Calculated properties

compound, space group, case, method, remark, result
"TaCl5 on NH2/H-terminated Si(100)-(2×1), one of each per dimer, with the NH2 groups all on one side of the dimer row", -, molecularly adsorbed at 0.85 per nm², r2SCAN+rVV10, -, "E_def,surf 0.39 eV; deformation energy of the adsorbate 0.48 eV; adsorbate-surface interaction energy E_int at the adsorbed geometry -2.49 eV; nonlocal correlation contribution to the adsorption energy (dispersion) -0.45 eV; zero-point energy change upon adsorption (ΔZPE) 0.02 eV; highest harmonic wavenumber of the adsorbate 388 cm-1"
adsorbed ZrCl4 on clean CoSi2(111) with a Si–Co–Si triple layer as the outermost layer, -, "coverage 0.91 per nm², reacted: split into ZrCl3 (on Co and Si) and Cl (on Co and Si), 1 Zr-Cl bond opened", vdW-DF2, not checked against measurements; other products may be lower, reactive adsorption energy E_ads vs. gas-phase adsorbate (more negative = stronger binding) -0.52 eV
gaseous AsCl2(SH), -, name: dichloro(sulfanyl)arsine, binary-encounter-Bethe (BEB) theory on Hartree-Fock orbitals with an ωB97M-V threshold, not checked against measurements, ⟨σ_ion v⟩ for Maxwellian electrons at kT_e = 2 eV 3.1e-16 m³/s; ⟨σ_ion v⟩ for Maxwellian electrons at kT_e = 3 eV 2.8e-15 m³/s; ⟨σ_ion v⟩ for Maxwellian electrons at kT_e = 5 eV 1.9e-14 m³/s; ⟨σ_ion v⟩ for Maxwellian electrons at kT_e = 10 eV 9.7e-14 m³/s
low-density amorphous InGaZnO4 (mass density 4.75 g/cm³) containing an F_i defect, -, "site occupied as fluoride at defect charge -1, F lying 2.14 and 2.22 Å from two In cations and 2.34 Å from one Ga, electron chemical potential at the CBM, ½F2 reference state", HSE06 (relaxed in HSE06), a learned potential made the glass; not checked against measurements; one site in one model, formation energy of the defect in the -1 charge state -3.87 eV
"Mo (110), bare", -, "reaction Hf(NMe2)4 → Hf(NMe2)3* + NMe2* (Hf(NMe2)4 = tetrakis(dimethylamido)hafnium) at a full inhibitor layer of butylphosphonic acid (bound by BuPO3H2 → PC4H10O3* + ½ H2; 5.9 per nm²), less one molecule per cell,, 1.54 nm² surface unit cell, gas-phase pressure of 10 Pa", transition-state theory on optB88-vdW//r2SCAN+rVV10, "not checked against measurements; a structure isn't fully relaxed; a surface atom is drawn up, over an unknown barrier; from a constrained structure, not a true saddle; the final products' energy is unknown; the inhibitors move aside, over an unknown barrier; the reference layer relaxed to a lower form; with estimated vibrations", "log₁₀ of the net reaction rate per surface site (s⁻¹) at 150 °C, side reactions ignored -108.0; log₁₀ of the net reaction rate per surface site (s⁻¹) at 250 °C, side reactions ignored -88.6; log₁₀ of the net reaction rate per surface site (s⁻¹) at 350 °C, side reactions ignored -75.4"
the reaction Ru(C2H5)(CO)* → Ru(CO)* + C2H5* on Ru(0001), -, -, RPBE//rev-vdW-DF2, this method puts whole depositions too far uphill, energy of reaction with all species adsorbed separately 0.33 eV
methylated silica glass (SiCOH) with equal numbers of methyl groups and Si atoms (simulation cell Si22C22O33H66), -, "reaction Si-CH3 + HF → Si-F + CH4 of one molecule with one Si-CH3 bond, scissile bond of 1.85 Å chosen to give a low-energy transition structure, attacked Si center bearing 2 O and 2 C, departing C bearing 3 H and 1 Si, angled 111°, 111° and 113° from that bond", r2SCAN+rVV10, not checked against measurements; the glass is a bond-switching model, initial-state energy (molecule next to the bond) referenced to the free gas and the bare glass -0.52 eV
Mn substituting for Al at the Σ3 (111)[1-10] symmetric tilt grain boundary in CsCl-type RuAl, -, one solute atom per 0.62 nm², r²SCAN, not checked against measurements, "E_seg at the most stable segregation site, relative to a substitutional site in bulk RuAl (negative if bound) 0.01 eV"
non-crystalline Al2O3 with 7.2 surface OH groups per square nanometer, -, "reaction O-H* + Hf(NMe2)4 → O-Hf(NMe2)3* + HNMe2 (Hf(NMe2)4 = tetrakis(dimethylamido)hafnium) at a full inhibitor layer of aniline (bound by aniline + OH* → C6H6N* + H2O; 4.5 per nm²), 1.11 nm² surface unit cell, gas-phase pressure of 10 Pa", transition-state theory on HSE06-D3(BJ)//r2SCAN+rVV10, "not checked against measurements; from a constrained structure, not a true saddle; one patch of a glass that a learned potential made; the final products' energy is unknown; the slab has a lower form; with estimated vibrations", "log₁₀ of the net reaction rate per surface site (s⁻¹) at 150 °C, side reactions ignored -116.7; log₁₀ of the net reaction rate per surface site (s⁻¹) at 250 °C, side reactions ignored -95.5; log₁₀ of the net reaction rate per surface site (s⁻¹) at 350 °C, side reactions ignored -81.0"
"loss of one Cl atom from adsorbed BHCl2 to the Rh(211) surface, leaving BHCl* and Cl*", -, -, rev-vdW-DF2, not checked against measurements, energy of reaction with all species adsorbed separately -1.03 eV
180° wall with an (010) wall plane in the polar o-phase (Pca2_1) of HfO2, -, "with the tetragonal pattern reversed and the polar layers shifted by half a cell, strained across the polar axis by +1.5% along a and 0% along b", r²SCAN, not checked against measurements, "areal energy density of the domain wall 341.2 mJ/m²; barrier for rigid one-step wall motion, O staying in its cation tetrahedron 644.4 mJ/m²; ΔP across the wall (O staying in its cation tetrahedron) 97.2 μC cm⁻²"
amorphous Ga-Zn mixed oxide with a molar Ga-to-Zn ratio of 2:1, -, "Ga atom (neighbours O at 1.91, 1.91, 1.95, 2.00 and 2.08 Å; nearest metal Zn at 2.89 Å; 4.31 Å from the defect) at an O vacancy (charge +1; the missing O was bonded to 2 Ga and 1 Zn; nearest metals Ga at 1.7 Å, Ga at 1.8 Å, Zn at 2.2 Å, Zn at 3.0 Å and Ga at 3.0 Å)", r²SCAN, a learned potential made the glass; this form is never the stable one in HSE06, s-orbital spin population in the atom's PAW sphere 0.005 electrons; n_p↑ − n_p↓ within the atomic PAW sphere 0.005 electrons; d-orbital spin population in the atom's PAW sphere 0.001 electrons
amorphous SiO2 surface carrying 4.1 × 10¹⁴ OH/cm², -, "loss peak (mostly the bend of OH bonded to Mo and Si) in the infrared difference spectrum (after less before, reacting groups only, field normal to the surface, 20 cm-1 line width) of the step O-H* + O-MoCl4* → (O)2MoCl3* + HCl (earlier: MoCl5 binds at O-H and loses Cl as HCl), cell area 1.5 nm²", r2SCAN+rVV10, "not checked against measurements; one small patch, and a learned potential made the glass; the product may have lower forms", "decrease in IR intensity per cell (single-line equivalent, matched by peak height) 57 km/mol"
"Si0.5Ge0.5(100)-(2×1), with one Cl on each dimer atom", -, "recoil ejection of GeCl from the surface, kick along the outward normal to the group GeCl as a whole, which has 2 Ge-Ge and 1 Ge-Si bonds to the surface and whose Ge lies 2.05 Å below the highest atom, 1.22 nm² cell at 0 K, one trajectory after a recoil of 7.011 eV", r2SCAN molecular dynamics, -, peak restoring force on the GeCl group 3.81 eV/Å; vertical displacement of GeCl at maximum force 1.12 Å; polar ejection angle θ of GeCl at the moment of escape 28 degrees; in-plane translational energy of GeCl on leaving the surface 0.13 eV; internal kinetic energy of GeCl at the moment of escape 0.14 eV; total kinetic energy of the slab atoms at the moment the GeCl comes clear 0.84 eV
amorphous In-Ga-Zn-O (In:Ga:Zn = 3:1:1), -, "In atom (bonded to 6 O at 2.03 to 2.36 Å), defect-free quenched configuration #2", HSE06 on r2SCAN geometries, "such values missed their lab check, which had only other elements; a learned potential made the glass", ¹¹⁵In C_Q -359 MHz
amorphous In-Ga-Zn oxide (In:Ga:Zn = 5:1:6), -, "Zn atom (bonded to 4 O; 2.30 Å from the defect) at an O vacancy holding one H (charge -1; as H on metal; the missing O was bonded to 1 In, 1 Ga and 2 Zn; nearest metals Zn at 1.9 Å, Ga at 1.9 Å, In at 2.2 Å, Zn at 2.3 Å and Zn at 3.4 Å)", LAK on r2SCAN geometries, "such values missed their lab check; a learned potential made the glass; it may ionize in a larger cell; metals trap two of the electrons, and in HSE06 such forms are almost never as stable as charge +1", QCC C_Q for Zn-67 35.2 MHz
anatase TiO2 with 1 Sc for Ti and 1 Cl for O in 8 formula units, -, "lowest arrangement found, stress-free, space group P1, the ideal anatase cell's axes a ≤ b", GGA-PBEsol, not checked against measurements; functionals give different space groups; includes local shifts around the defects, site-averaged Ti polar displacement δ_a 0.071 Å; average b-axis polar displacement of titanium atoms 0.019 Å; average Ti polar off-centering along c 0.019 Å
gas-phase dissociation SiMe3(OCH2CF3) → SiMe3 + OCH2CF3, -, -, PBE0-D3(BJ)//ωB97X-D3(BJ), not checked against measurements, "bond strength (BDE, 0 K) 4.85 eV"
gaseous RuCl(OH), -, name: chloro(hydroxo)ruthenium, ωB97M-V without VV10//ωB97X-D3(BJ), not checked against measurements, "α_iso (static, electronic) 8.26 Å3"
N on O's site in amorphous In-Zn oxide (In:Zn = 1:5), -, "at an O site originally bonded to Zn at 1.98 Å, Zn at 2.01 Å, In at 2.16 Å, In at 2.23 Å", r²SCAN, "a learned potential made the glass; not checked against measurements, and a related check on crystals missed; one site in one model", E(−/+) - E_VBM 0.31 eV
Si_Al substitutional defect at the 180° DW on (10-10) in wz-AlN, -, "IDB* boundary (zigzag), defect carrying charge +1, sheet density of one defect per 93 Å², wall translated with a flat profile", PBEsol on r2SCAN+rVV10 geometries, not checked against measurements, intrinsic domain-wall motion barrier (no defect) for the same wall area 2.868 eV
GaN, -, "N_i-N_i pair, in the q = +2 charge state", r²SCAN, -, "N Bader charge (mean of 2 atoms, 0.6 Å from defect centre) -0.29 e; Bader effective charge of an individual N atom at a distance of 1.7 Å from the defect center -0.95 e; Bader effective charge of an individual N atom at a distance of 1.8 Å from the defect center -0.90 e; Bader effective charge of an individual Ga atom at a distance of 2.1 Å from the defect center 1.59 e; Bader effective charge of an individual Ga atom at a distance of 2.4 Å from the defect center 1.62 e; Ga Bader charge (mean of 2 atoms, 2.8 Å from defect centre) 1.62 e"
"N-doped amorphous In-Zn-O (one N_O, In:Zn = 2:1)", -, "at an O site originally bonded to Zn at 1.87 Å, In at 2.04 Å, Zn at 2.05 Å", r²SCAN, "a learned potential made the glass; not checked against measurements, and a related check on crystals missed; one site in one model; in a larger cell the conduction band may take its electrons", "O vacancy filling energy relative to ½N2 (q = 0 empty, q = -1 filled, E_F at the CBM, negative if exothermic) 1.69 eV; O vacancy filling energy relative to ½N2 (q = +2 empty, q = -1 filled, E_F at the CBM, negative if exothermic) 1.32 eV"
β-Si3N4(0001) with 6.0 × 10^14 cm⁻² NH2 and 6.0 × 10^14 cm⁻² NH, -, "etch step (*N)2SiF2 + FNO(g) → (*N)SiF3 + *N(NO) (FNO breaking the Si-N back bond; once the site has reacted with 1 HF; the site also has a dative bond to *NH2), 1.50 nm² surface cell", RPBE//r2SCAN+rVV10, not checked against measurements, E_ads before reaction (negative = bound) -0.03 eV; reaction energy with the separated reactants as the zero of energy 0.73 eV
non-crystalline Ta2O5 with 4.7 surface OH groups per square nanometer, -, "reaction O-H* + HfCp2Me2 → O-Hf(C5H5)2Me* + CH4 (HfCp2Me2 = bis(cyclopentadienyl)dimethylhafnium), 1.27 nm² surface unit cell, gas-phase pressure of 10 Pa", transition-state theory on rev-vdW-DF2//r2SCAN+rVV10, this method missed its lab check on sticking probabilities; one patch of a glass that a learned potential made; the saddle covers only part of the step; the slab has a lower form, "Arrhenius parameter E_a for the rate constant from the adsorbed state at 250 °C 0.25 eV; log10 k_fwd (k_fwd in s⁻¹, adsorbed reactant) at 250 °C 10.1; log10 of the backward rate constant (s⁻¹) at 250 °C -9.0; log10 γ (γ = reaction probability per collision) at 250 °C 0.0"
"silicon-doped ZrO2, antipolar orthorhombic phase (Pbca), dopant concentration 6.25% of cation sites", -, "on a (111) polar-phase template at -2% epitaxial strain, in its own energetically favored orientation, one Zr30Si2O64 quasirandom configuration", r²SCAN, not checked against measurements, theoretical E_gap (counting any defect levels) 4.0 eV
two-atom system of uncharged Be and Te in free space, -, "lowest electronic state obtained, classical binary collision, repulsive part of the potential only, tellurium on beryllium at rest, incident energy in the lab frame", scalar-relativistic r2SCAN, not checked against measurements, S_n at 1516 eV 477 eV Å²; S_n at 4548 eV 775 eV Å²; S_n at 15159 eV 1140 eV Å²; S_n at 45476 eV 1410 eV Å²
gaseous WCp2H2, -, -, ωB97M-V//PBE0-D3(BJ), -, spin multiplicity of the lowest-energy spin state 1
InP, "F-43m, no. 216", "cleavage fracture along a (110) sheet of H_i defects, 4.05 H per nm² or 1 per primitive cell of the plane, neutral cell, cut between atomic planes 2.09 Å apart, with In and P outermost on both sides, with H in the crystal before cleaving", r²SCAN, -, QTAIM atomic charge q(H) -0.46 e; closest H-P contact 1.442 Å; out-of-plane expansion at the sheet 0.26 Å
A15 Mo3Ga, Pm-3n, r2SCAN structure, r2SCAN+SOC + Boltzmann transport with a constant mean free path, the same calculation in r2SCAN missed its lab check, weak-field ordinary Hall coefficient at 295 K -2.21 ×10⁻¹⁰ m³/C
amorphous In-Zn mixed oxide with a molar In-to-Zn ratio of 1:1, -, "21 O atoms (those within 4 Å of the defect) at an O vacancy holding one H (charge -1; as H on metal; the missing O was bonded to 3 In and 1 Zn; nearest metals In at 1.7 Å, In at 2.3 Å, In at 2.5 Å, In at 2.5 Å and Zn at 3.5 Å)", r²SCAN, "not checked against measurements; a learned potential made the glass; it may ionize in a larger cell; metals trap two of the electrons, and in HSE06 such forms are almost never as stable as charge +1; without the cell's charged background, about 0.2 eV higher per unit of positive charge", "mean O 1s ΔBE (initial state, same atoms, defective minus defect-free) -0.12 eV"
regular Si-Si bond near the nitrogen-incorporated SiO2/Si(001) interface, -, "1.2 Å into the Si from interface 1, total charge +1, reaction: Si-H-Si → Si-Si + H on a nearby anion", HSE06 + transition-state theory with a kT/h prefactor, one path at one site in one model; not checked against measurements, "decadic logarithm of the forward rate constant in 1/s, corrected for zero-point energy, at 125 °C -12.8; decadic logarithm of the forward rate constant in 1/s, corrected for zero-point energy, at 400 °C -2.1; base-10 logarithm of the reverse rate constant (s⁻¹) including zero-point energy at 125 °C -6.4; base-10 logarithm of the reverse rate constant (s⁻¹) including zero-point energy at 400 °C 1.7"